Calculated properties

Compound & Space group & Case & Theory & Remark & net magnetic moment μ [μB per atom] \\
\hline
Rh2Co7Ni & P3m1 & at 20 GPa & DFT (PBEsol) & - & 1.24 \\
Mn$_{2}$B$_{2}$Ge & Cmmm & - & DFT (PBEsol) & - & 0.27 \\
Sc$_{5}$Co$_{4}$Ga & P4/mmm & +2.4% uniaxial strain along [100] & DFT-LDA & - & 0.00 \\
SrCuCrS$_{3}$ & Cmcm & spins parallel & SCAN0 & - & 0.50 \\
Np$_{2}$Rh$_{2}$Sn & P4/mbm & +3% uniaxial strain along [001] & DFT (PBEsol) & - & 1.32 \\
CaMn2Sb2 & P-3m1 & - & WC & not the ground state & 1.18 \\
CoPtCu$_{5}$ & R3m & on the lattice of CoPtNi5 & DFT (PBEsol) & - & 0.21 \\
FePt$_{2}$Ni & P4/mmm & +1.5% biaxial strain in the (001) plane & r2SCAN meta-GGA & - & 1.30 \\
MnIrO4 & P2/m & -1% biaxial strain in the (100) plane & r2SCAN+rVV10 & doubtful & 0.34 \\
Fe$_{2}$Pd$_{3}$Ni$_{3}$ & Pm & +0.75% biaxial strain in the (001) plane & TASK & - & 1.16 \\
Ti$_{5}$Co$_{3}$ & P4/mmm & - & MS1 & - & 0.27 \\
PdFe$_{2}$Te$_{4}$ & C2/m & spins parallel & DFT (PBEsol) & - & 0.30 \\
SrVO$_{3}$ & P2$_{1}$/m & - & AM05+U & - & 0.20 \\
Y$_{2}$CoCu & P4/mmm & - & DFT (PBEsol) & not the ground state & 0.13 \\
EuAg$_{2}$Ga$_{2}$ & I4/mmm & - & PBEsol+U+SOC & - & 1.44 \\
Cs$_{2}$NaMnH$_{6}$ & P-3m1 & +1.5% biaxial strain in the (0001) plane & AM05 & - & 0.20 \\
Mn$_{3}$Pt$_{5}$ & P2/m & -1% biaxial strain in the (001) plane & r2SCAN meta-GGA & - & 0.00 \\
Y$_{2}$CoNi$_{4}$Si$_{3}$ & P-4m2 & - & AM05 & - & 0.20 \\
Ti2CrPt9 & P4/mmm & -3% biaxial strain in the (110) plane & TM & - & 0.27 \\
Sc$_{3}$Zr$_{3}$MnSb$_{2}$ & P-62m & - & vdW-DF2 & doubtful: the result may owe much to the strain of another method's geometry & 0.00 \\
Ru$_{2}$Co$_{3}$Ni & Pm & at 1.5 GPa & r2SCAN meta-GGA & - & 1.08 \\
epsilon-Co$_{3}$N & - & +1.6% biaxial strain in the (10-10) plane, other dimensions held & HSEsol & - & 1.00 \\
FePb4S2Te3 & I4mm & - & DFT (PBEsol) & - & 0.40 \\
BaSrFe$_{2}$O$_{6}$ & P4/mmm & +4.5% shear strain between [001] and [100] & OFR2 & - & 0.73 \\